Simulation summary

wurtzite BeO, point defect K_i by hybrid DFT (HSE06) (remark: a lower state may be missing; the carriers may be the host's own; a further charge may be stable; this method missed its lab check) → highest thermodynamically stable charge state 1 e, lowest value of q among the stable charge states 0.00 e
the reaction H2* → 2 H* on Al/Ir-terminated IrAl(110) precovered with 4.9 I per nm², 1.02 nm² cell by harmonic transition-state theory on r2SCAN+rVV10//rev-vdW-DF2 (remark: the same calculation in rev-vdW-DF2 missed its lab check on clean surfaces' barriers) → common logarithm of the rate constant of the back reaction in s⁻¹ per site, at 300 °C and unit coverages -1.6, log10 of the reactive sticking coefficient at 300 °C, neglecting site blocking by the layer -10.5
Al(C2H5)F2 adsorbed on Al-terminated Ni2Al3(10-11) by detailed balance with unit sticking on r2SCAN+rVV10//rev-vdW-DF2 (remark: the same calculation in rev-vdW-DF2 missed its lab check on binding energies) → lg(k_des/s⁻¹) at T = 200 °C -9.3, lg(k_des/s⁻¹) at T = 300 °C -4.6, lg(k_des/s⁻¹) at T = 400 °C -1.4
reaction Mo(CH2CHCH2)Cp(CO)2(g) + 7 O2(g) → Mo(s) + 6 CO2(g) + 4 CO(g) + 5 H2(g) by ωB97M(2) with measured sublimation enthalpies (remark: the same calculation in ωB97M-V missed its lab check) → 298 K reaction enthalpy -26.73 eV